Calculated properties

compound & symmetry & case & theory & remark & result \\
\hline
Sr₃In₂As₄ & Pnnm, orthorhombic & T/K = 600 & r2SCAN+rVV10 & - & phonon thermal conductivity along the a axis 0.77 W/m·K; lattice thermal conductivity along the b axis 0.88 W/m·K; c-axis phonon thermal conductivity kph 1.7 W/m·K \\
Sr₂MoO₅ & P1, triclinic & - & r²SCAN & signs depend on the cell's orientation & d11 -6.1 pC/N; d12 2.8 pC/N; d13 1.1 pC/N; d14 0.3 pC/N; d15 0.1 pC/N; d16 0.1 pC/N \\
MgPdF₆ & P3̄1c, trigonal & mobile electrons & HSE06 + spin-orbit coupling & - & thermoelectric power (TEP) at 300 K with doping of 1e+18 per cubic centimetre -750 uV/K; thermoelectric power (TEP) at 300 K with doping of 1e+19 per cubic centimetre -552 uV/K; thermoelectric power (TEP) at 300 K with doping of 1e+20 per cubic centimetre -354 uV/K; thermoelectric power (TEP) at 300 K with doping of 1e+21 per cubic centimetre -165 uV/K \\
ordered Mg₀.₇₅Cd₀.₂₅O & Pmn2₁, orthorhombic & T/K = 600 & r²SCAN & - & lattice contribution to the thermal conductivity along a within one grain of size 100 nm 5.6 W/m·K; b-axis κph within one 100 nm crystallite 4.6 W/m·K; phonon thermal conductivity in the c direction inside one 100 nm grain 7.1 W/m·K \\
ZnInAsSe & R3m, rhombohedral & - & r2SCAN + spin-orbit coupling & The undoped crystal's own electrons and holes change the coefficient by 10 μV/K or more up to 10¹⁹ per cm³ at 900 K, and the second set's often at heavier doping and lower temperature too. Those values hang on the gap, and on giving electrons and holes the same relaxation time. r2SCAN usually makes a gap too narrow. HSE06 gives these bands a gap of 0.90 eV & ni at 300 K 4.4e+13 cm^-3; ni at 600 K 3.2e+16 cm^-3; ni at 900 K 4.2e+17 cm^-3 \\
ZnV2O4 & Cm & - & r2SCAN+U & has imaginary modes; without LO-TO splitting & highest Γ-point phonon frequency 682 cm-1 \\
LiMoO₂ & R3̄m, rhombohedral & T/K = 600 & r2SCAN+U & - & 50% quantile of the κL-weighted phonon frequency distribution for a 100 nm grain size 132 cm-1; 90% quantile of the κL-weighted phonon frequency distribution for a 100 nm grain size 475 cm-1 \\
Mn₂Hf₃S₈ & C2/m, monoclinic & T/K = 300 & r²SCAN & - & lattice contribution to the thermal conductivity along a within one grain of size 100 nm 1.4 W/m·K; b-axis κph within one 100 nm crystallite 2.3 W/m·K; phonon thermal conductivity in the c direction inside one 100 nm grain 2.4 W/m·K \\